Q: What does r²SCAN+rVV10//rev-vdW-DF2 give for C<sub>2</sub>H<sub>6</sub>* dissociation to 2 CH<sub>3</sub>* on the Al termination of Ni<sub>2</sub>Al<sub>3</sub>(10-11) (remark: the same calculation in rev-vdW-DF2 missed its lab check)?
A: The activation energy (E<sub>a</sub>) relative to the adsorbed reactant state is 2.18 eV and the transition-state energy relative to the gas-phase reactant is 1.96 eV.

Q: What does r²SCAN give for interstitial H in amorphous In-Sn-Zn oxide (In:Sn:Zn = 3:1:2) (145-atom sample no. 6, Fermi level at the conduction band minimum, against ½H2) (remark: a learned potential made the glass; the activation energy is too high, to judge by measurements on In-Ga-Zn oxides)?
A: The E<sub>form</sub>,min + E<sub>mig</sub> (long-range), charge +1 is -0.20 eV.